## monoclinic HfO2 in P21/c, Lu on Hf's site next to Zr on Hf's site, charge 0, spin 1/2, about C1 symmetry, nucleus: O with 3 Hf at 2.04 to 2.20 Å, 2.69 Å from the atom with the most spin
hybrid DFT (HSE06) results
a_iso(¹⁷O): -11.7 MHz
electron–nuclear dipolar coupling constant T for ¹⁷O (A∥ = A_iso + 2T): -10.9 MHz
nuclear quadrupole coupling constant of ¹⁷O: -1.69 MHz
EFG asymmetry parameter η: 0.86
Voronoi atomic spin population ρ: 0.062 electrons
integrated s spin density inside the atomic PAW sphere: 0.002 electrons